{"formula": "CaZn5Se2Te4", "sg": "P3m1", "xc": "HSE06 hybrid DFT", "calculated lowest direct bandgap [eV]": 1.588}
{"formula": "stannite-type Cu2CdSnTe4", "case": "(110) biaxial strain, ε = +1.2%", "xc": "B3PW91", "calculated lowest direct bandgap [eV]": 0.818}
{"formula": "tetragonal Sc2OS2", "sg": "P4/nmm, No. 129", "case": "(001) biaxial strain, ε = +2.4%", "xc": "HSE06 hybrid DFT", "calculated lowest direct bandgap [eV]": 0.960}
{"formula": "monoclinic Ba2TiO2S2", "sg": "P2_1/m, No. 11", "xc": "HSE06 hybrid DFT", "calculated lowest direct bandgap [eV]": 3.698}
{"formula": "trigonal Cd3Be5S4Se4", "sg": "P3m1, No. 156", "case": "4 GPa", "xc": "DFT-LDA", "calculated lowest direct bandgap [eV]": 0.549}
{"formula": "tetragonal BiOBr", "sg": "P4/nmm, No. 129", "case": "biaxially strained by -4.5% in the (001) plane, cell otherwise fixed", "xc": "MN15", "calculated lowest direct bandgap [eV]": 5.342, "median of the optical transition energies [eV]": 8.511, "lab value": "unstrained BiOBr (P4/nmm): smallest direct gap = 3.0 eV (293 K, optical absorption)"}
{"formula": "cubic Sr2SnPtO6", "sg": "Fm-3m, No. 225", "xc": "HSE06 hybrid DFT", "calculated lowest direct bandgap [eV]": 1.501, "median of the optical transition energies [eV]": 8.611}
{"formula": "Li7TaO6", "sg": "R3", "case": "+1% biaxial strain in the (10-10) plane", "xc": "DD-r2SCANH", "calculated lowest direct bandgap [eV]": 7.775}
{"formula": "monoclinic Au2ZnSiS2Te2", "sg": "C2, No. 5", "xc": "HSE12s", "calculated lowest direct bandgap [eV]": 2.287, "median of the optical transition energies [eV]": 4.926}
{"formula": "trigonal GaAl5As4Sb2", "sg": "P3m1, No. 156", "case": "[0001]–[1-100] shear strain: +1.8%", "xc": "HSEsol", "calculated lowest direct bandgap [eV]": 0.539}
{"formula": "triclinic WSBr4", "sg": "P-1, No. 2", "case": "2 GPa", "xc": "DD-r2SCANH", "calculated lowest direct bandgap [eV]": 2.423}
{"formula": "rhombohedral Ga2YB2N5", "sg": "R3m, No. 160", "xc": "TM", "calculated lowest direct bandgap [eV]": 1.461}
{"formula": "monoclinic C6H5N3OSe", "sg": "P2_1, No. 4", "case": "6 GPa", "xc": "N12", "calculated lowest direct bandgap [eV]": 2.125}
{"formula": "trigonal Ti2SnPtS8", "sg": "P3m1, No. 156", "case": "(0001) biaxial strain, ε = -2.4%", "xc": "MN15", "calculated lowest direct bandgap [eV]": 2.765}
{"formula": "In3Ga2As5", "sg": "C2", "case": "-1.2% biaxial strain in the (100) plane", "xc": "r2SCANh", "calculated lowest direct bandgap [eV]": 0.868}
{"formula": "trigonal Al2MoO6", "sg": "P-31m, No. 162", "xc": "TPSS", "calculated lowest direct bandgap [eV]": 2.413}